Calculated properties

r2SCAN run on Pt2GeO6 (Pnnm) finished: volume = 10.3 Å³ per atom
phonons alone in r2SCAN, at 300 K run on chromium diboride (R-3m), spin-orbit: if heavy finished: phonon-limited resistivity at 300 K in r2SCAN, with any correction for spin-orbit coupling = 12.34 μΩ cm, mean free path of electrons at 300 K in r2SCAN, with any correction for spin-orbit coupling = 9.2 nm
r2SCAN run on GeTe (P213), no spin finished: formation energy = 0.00 eV per atom [experimental value: GeTe (R3m): formation enthalpy -32.64 kJ/mol (298 K)]
HSE06 run on WMoTe4 (P-6m2) finished: calculated least direct gap = 1.33 eV, density = 8.07 g/cm³, energy above competing phases = 16 meV/atom
r2SCAN+rVV10 run on Fe2Se3S (P21), (101) surface, no spin (remark: may be polar) finished: surface energy = 1.41 J/m²
phonons alone in r2SCAN, at 300 K run on Ti4C3O (Pm-3m) finished: mean free path of electrons at 300 K in r2SCAN = 6.2 nm
r2SCAN run on MnNiAl2 intermetallic (P4/mmm) finished: mean linear thermal expansion at 300 K in the full quasi-harmonic approximation by r2SCAN = 13.6 10⁻⁶/K, share of the positive part of the expansion at 300 K that modes with a negative Grüneisen parameter cancel, by r2SCAN = 0.00 %
r2SCAN+rVV10 run on CdSbAs (I212121), (110) surface finished: surface energy = 0.57 J/m²
r2SCAN+rVV10 run on PdBr2 (Pnnm), temperature: 300 finished: lattice thermal conductivity in its best direction at 300 K by the Boltzmann equation in r2SCAN = 4.26 W/(m K), mean lattice thermal conductivity with one isotope of each element at 300 K by the Boltzmann equation in r2SCAN = 1.72 W/(m K), share of the heat-carrying phonons' scattering that is by four-phonon collisions at 300 K by the Boltzmann equation in r2SCAN = 27.5 %, free path beyond which half of the heat is carried at 300 K by the Boltzmann equation in r2SCAN = 6.5 nm, lattice thermal conductivity along a at 300 K by the Boltzmann equation in r2SCAN = 0.42 W/(m K), lattice thermal conductivity along b at 300 K by the Boltzmann equation in r2SCAN = 0.45 W/(m K)
r2SCAN run on sodium chloride Na4Cl (R-3m), (0001) facet finished: work function = 2.82 eV
r2SCAN+U run on BeCrB3O7 (R3m) finished: net magnetic moment = 0.00 μB per atom
r2SCAN run on Zn3Te2S(22-1) surface (Cc) finished: surface energy = 0.47 J/m²
r2SCAN+rVV10 run on Be5Se4S (I-4) finished: formation energy = -1.00 eV per atom
r2SCAN run on titanium palladium cadmium oxide Ti3Pd2CdO (Fd-3m) finished: spin polarisation of the current, negative for the minority spin = 0.00 %, lowest plasma frequency of any direction = 2.02 eV, highest plasma frequency of any direction = 2.02 eV, resistivity times mean free path = 28.2 10⁻¹⁶ Ω m², resistivity times mean free path, along the best axis = 28.2 10⁻¹⁶ Ω m², resistivity times mean free path, along the worst axis = 28.2 10⁻¹⁶ Ω m²
r2SCAN run on lithium scandium oxide LiSc2O3 (P-3m1) finished: shear modulus = 77 GPa, Young's modulus = 193 GPa
r2SCAN run on PaTcGe (Pnma) finished: density = 11.83 g/cm³, cohesive energy = 6.05 eV/atom, states at Fermi level = 0.691 per eV per atom
Boltzmann equation in PET-MAD, on a structure that the potential relaxed and DFT didn't run on LuBiGa2Mo2O12 (Pc), temperature: 300 finished: mean lattice thermal conductivity at 300 K by the Boltzmann equation in a learned potential = 2.35 W/(m K), mean lattice thermal conductivity with one isotope of each element at 300 K by the Boltzmann equation in a learned potential = 2.35 W/(m K), mean width of the phonons, as a share of their frequency, at 300 K by the Boltzmann equation in a learned potential = 3.17 %, share of the lattice thermal conductivity that is tunnelling between modes at 300 K by the Boltzmann equation in a learned potential = 28.44 %, share of the heat-carrying phonons' scattering that is by four-phonon collisions at 300 K by the Boltzmann equation in a learned potential = 6.4 %, free path beyond which half of the heat is carried at 300 K by the Boltzmann equation in a learned potential = 15.7 nm
r2SCAN+rVV10 run on bismuth copper niobium telluride Bi4CuNb6Te10 (I-43m) finished: formation energy = -0.32 eV per atom
HSE06, with r2SCAN's spin-orbit correction run on Ge31Si (I-43m), wavelength: 940, thickness: 600, diameter: 5, bias: 1.2, gap: HSE06, bands: hse06 finished: calculated band gap in the photodiode = 0.68 eV
r2SCAN+U run on strontium yttrium iron oxide Sr2YFeO6 (P2_1/c) finished: calculated Kane energy of the transition across the least direct gap = 0.00 eV, calculated height of the onset of absorption above the band gap = 0.27 eV, birefringence at 589 nm = 0.050, refractive index at 589 nm = 2.89
HSE06, with r2SCAN's spin-orbit correction run on potassium zinc aluminum arsenide KZnAlAs2 (P3m1), wavelength: 630, thickness: 600, diameter: 10, bias: 0.5, gap: HSE06, bands: semilocal finished: calculated band gap in the photodiode = 1.24 eV
rev-vdW-DF2 run on palladium hydride Pd4H3 (R-3m) finished: volume = 9.7 Å³ per atom
r2SCAN+rVV10 run on Ga2GeTe (I-42d) finished: bulk modulus = 56 GPa
r2SCAN, from the Fermi surface run on Cu3Ag intermetallic (P4/nmm) finished: mean plasma frequency = 8.62 eV
r2SCAN run on CuSi2O5 (Pnnm), temperature: 300 (remark: without scattering by spins) finished: lattice thermal conductivity in its best direction at 300 K by the Boltzmann equation in r2SCAN = 11.04 W/(m K), mean lattice thermal conductivity with one isotope of each element at 300 K by the Boltzmann equation in r2SCAN = 5.54 W/(m K), lattice thermal conductivity along a at 300 K by the Boltzmann equation in r2SCAN = 1.46 W/(m K), lattice thermal conductivity along b at 300 K by the Boltzmann equation in r2SCAN = 3.93 W/(m K), lattice thermal conductivity along c at 300 K by the Boltzmann equation in r2SCAN = 11.04 W/(m K)
r2SCAN run on cadmium hafnium oxide Cd2HfO4 (Pnma) finished: calculated Kane energy of the transition across the least direct gap = 0.00 eV
r2SCAN run on Ca5Pb3Zr8O24 (Pmc21) finished: calculated band gap = 3.83 eV
HSE06 run on beta-boron oxide (Cmc2_1) finished: net magnetic moment = 0.00 μB per atom
r2SCAN run on PbSbPS (R3m) finished: bulk modulus = 37 GPa
HSE06 run on CuAu-I ordered InGaAs2 (P-4m2), temperature: 300 finished: lattice thermal conductivity in its best direction at 300 K by the Boltzmann equation in HSE06 = 22.62 W/(m K), mean lattice thermal conductivity with one isotope of each element at 300 K by the Boltzmann equation in HSE06 = 21.64 W/(m K), share of the heat-carrying phonons' scattering that is by four-phonon collisions at 300 K by the Boltzmann equation in HSE06 = 11.0 %, free path beyond which half of the heat is carried at 300 K by the Boltzmann equation in HSE06 = 225.0 nm, lattice thermal conductivity along a at 300 K by the Boltzmann equation in HSE06 = 22.62 W/(m K), lattice thermal conductivity along b at 300 K by the Boltzmann equation in HSE06 = 22.62 W/(m K) [experimental value: In0.5Ga0.5As (alloy, F-43m): thermal conductivity 5 W/(m K) (polycrystal, lattice part, minimum of the alloy series)]
Boltzmann equation in r2SCAN+U, with Nb's mass set to 181 run on niobium vanadium oxide Nb2V4O9 (P-3c1), temperature: 300, grain: 50, mass of: Nb, mass: 181.0 (remark: without scattering by spins) finished: mean lattice thermal conductivity at 300 K by the Boltzmann equation in r2SCAN+U, with one element's mass changed = 7.89 W/(m K), lattice thermal conductivity in its best direction at 300 K by the Boltzmann equation in r2SCAN+U, with one element's mass changed = 7.95 W/(m K), lattice thermal conductivity in its worst direction at 300 K by the Boltzmann equation in r2SCAN+U, with one element's mass changed = 7.78 W/(m K), ratio of the best direction's lattice thermal conductivity to the worst's at 300 K by the Boltzmann equation in r2SCAN+U, with one element's mass changed = 1.02, mean lattice thermal conductivity with one isotope of each element at 300 K by the Boltzmann equation in r2SCAN+U, with one element's mass changed = 7.93 W/(m K), lattice thermal conductivity along a at 300 K by the Boltzmann equation in r2SCAN+U, with one element's mass changed = 7.95 W/(m K)
HSE06 run on CaLa2C6 (P21/c) finished: calculated band gap = 2.21 eV